Calculated properties

DFT (r2SCAN) gives Bi8Ba7O24 (space group Pm-3m) a reflectance difference between polarizations at 633 nm of 0 points, a ⟨ε_2^inter⟩ (λ = 800–2500 nm) of 1.0, a mean absorption cross section per unit volume of a small sphere in water at wavelengths from 700 to 1350 nm of 39.2 μm² per μm³ and a mean absorption cross section per unit volume of a small sphere in water at wavelengths from 400 to 700 nm of 7.8 μm² per μm³. DFT (PBEsol) gives Pd5Mg3Li13Ge5Te3 (space group R3m) (wavelength: 633, thickness: 10) a reflectance difference between polarizations at 633 nm of 11 points and a CIELAB a* − b* of 24. DFT (r2SCAN) gives Ga2BiO4 (space group I41/amd) a reflectance difference between polarizations at 633 nm of 48 points, a ⟨ε_2^inter⟩ (λ = 800–2500 nm) of 0.5, a mean absorption cross section per unit volume of a small sphere in water at wavelengths from 700 to 1350 nm of 36.4 μm² per μm³ and a mean absorption cross section per unit volume of a small sphere in water at wavelengths from 400 to 700 nm of 4.2 μm² per μm³. DFT (r2SCAN) gives BaLa4O6 (space group Cmcm) a reflectance difference between polarizations at 633 nm of 27 points, a ⟨ε_2^inter⟩ (λ = 800–2500 nm) of 10.1, a mean absorption cross section per unit volume of a small sphere in water at wavelengths from 700 to 1350 nm of 25.0 μm² per μm³ and a mean absorption cross section per unit volume of a small sphere in water at wavelengths from 400 to 700 nm of 11.3 μm² per μm³. DFT (r2SCAN) gives Ta2LaO6 (space group Pnma) a reflectance difference between polarizations at 633 nm of 4 points. DFT (r2SCAN) gives CuLi3S8 (space group P21212) a reflectance difference between polarizations at 633 nm of 65 points, a ⟨ε_2^inter⟩ (λ = 800–2500 nm) of 13.8, a mean absorption cross section per unit volume of a small sphere in water at wavelengths from 700 to 1350 nm of 16.9 μm² per μm³ and a mean absorption cross section per unit volume of a small sphere in water at wavelengths from 400 to 700 nm of 27.2 μm² per μm³. DFT (r2SCAN) predicts that Cu3NaS8 (space group R-3) has a reflectance difference between polarizations at 633 nm of 28 points, a ⟨ε_2^inter⟩ (λ = 800–2500 nm) of 16.5, a mean absorption cross section per unit volume of a small sphere in water at wavelengths from 700 to 1350 nm of 24.6 μm² per μm³ and a mean absorption cross section per unit volume of a small sphere in water at wavelengths from 400 to 700 nm of 14.9 μm² per μm³. DFT (r2SCAN) gives Li3MgHf12N16 (space group Amm2) a reflectance difference between polarizations at 633 nm of 8 points, a ⟨ε_2^inter⟩ (λ = 800–2500 nm) of 9.2, a mean absorption cross section per unit volume of a small sphere in water at wavelengths from 700 to 1350 nm of 13.2 μm² per μm³ and a mean absorption cross section per unit volume of a small sphere in water at wavelengths from 400 to 700 nm of 26.0 μm² per μm³. DFT (r2SCAN) predicts that NdCa4O5 (space group I4/m) has a reflectance difference between polarizations at 633 nm of 44 points, a ⟨ε_2^inter⟩ (λ = 800–2500 nm) of 0.8, a mean absorption cross section per unit volume of a small sphere in water at wavelengths from 700 to 1350 nm of 45.6 μm² per μm³ and a mean absorption cross section per unit volume of a small sphere in water at wavelengths from 400 to 700 nm of 4.5 μm² per μm³. DFT (r2SCAN) predicts that BaSF (space group P4/nmm) has a reflectance difference between polarizations at 633 nm of 83 points, a ⟨ε_2^inter⟩ (λ = 800–2500 nm) of 0.0, a mean absorption cross section per unit volume of a small sphere in water at wavelengths from 700 to 1350 nm of 1.8 μm² per μm³ and a mean absorption cross section per unit volume of a small sphere in water at wavelengths from 400 to 700 nm of 58.5 μm² per μm³. r2SCAN+rVV10 predicts that Cu3K2Se3 (space group C2/m) has a reflectance difference between polarizations at 633 nm of 9 points. DFT (r2SCAN) predicts that GaMgLi2 (space group P-43m) has a reflectance difference between polarizations at 633 nm of 0 points.